Calculated properties

Formula, Symmetry, System, Functional, Remark, Result
Y4CoIrPd, "P2/m, #10", -, HISS, -, V/N 22.2 Å^3/atom
KCaBrI2, "P2_1/m, #11", "(010) face, thickness t = 4.6 Å", HSE06 hybrid DFT, -, ionization energy 7.32 eV
SrLa2Sn2, "P4/mbm, #127", "In_Sn, 1/12 substitution", HSE06 hybrid DFT, -, energy of substitution 0.79 eV
Pd12AgSn3, "P4/mmm, #123", "Pb_Sn (site 1 of 2), 1/6 substitution", r2SCAN+SOC, doubtful: it includes the strain energy of another functional's geometry, energy of substitution 0.83 eV
Hf2Co2Au, "P4/mbm, #127", "(100) face, thickness t = 6.9 Å", DFT (PBEsol), -, computed Eg 0.00 eV
α-NiMoO4, C2/m, "Pt substituting for Ni (site 2 of 2), 1 in 4", DFT (PBEsol), -, energy of substitution 2.54 eV
Pb5Sn2S7, P-1, "(001) surface, 9.2 Å film", HSE12s, -, computed Eg 1.10 eV
La3PSe2, "Immm, #71", -, PET-OMat-S (machine-learned potential), without LO-TO splitting, ω_max(Γ) 252 cm⁻¹